When Co diffusion by exchange with a vacancy in pentatitanium trisilicide (No. 193) (on Ti's site, paired with a vacancy of Ti) is calculated with RPBE on r²SCAN geometries, the m_Co, lowest-energy state is 0.56 μ_B. When Co migration by the vacancy mechanism in NbC (Fm-3m) (on Nb's site, paired with a vacancy of Nb) is calculated with RPBE on r²SCAN geometries, the transition-state cobalt magnetic moment is 0.75 μ_B. We ran RPBE on r²SCAN geometries on a substitutional Co impurity at the W site in tungsten disilicide (No. 139) and found that its μ(Co) is 0.86 μ_B. When a substitutional Co impurity at the Ta site in AlCTa2 (No. 194) is calculated with r²SCAN, the μ(Co) is 1.56 μ_B, the trace of the relaxation volume tensor is -3.8 Å^3, the shortest Co-C interatomic distance is 2.14 Å and the shortest Co-Al interatomic distance is 2.77 Å. We ran r²SCAN on Co_Al at the (112) APB in ruthenium aluminide (No. 221) (with a shift of 1/2[11-1], after sliding sideways from the ideal structure) (remark: this method probably overstates the magnetism) and found that its magnetic moment of Co at the site nearest the fault plane is 1.87 μ_B and its magnetic moment of the cobalt atom at a site remote from the fault plane is 2.14 μ_B. We ran RPBE on r²SCAN geometries on interstitial Co diffusion in AlCTi2 (No. 194) and found that its transition-state cobalt magnetic moment is 0.69 μ_B. When interstitial Co diffusion in titanium disilicide (No. 70) (axes a < b < c) is calculated with RPBE on r²SCAN geometries, the transition-state cobalt magnetic moment is 0.38 μ_B. We ran RPBE on r²SCAN geometries on Co migration by the vacancy mechanism in Ru (P63/mmc) (on Ru's site, paired with a vacancy of Ru) and found that its transition-state cobalt magnetic moment is 0.9 μ_B.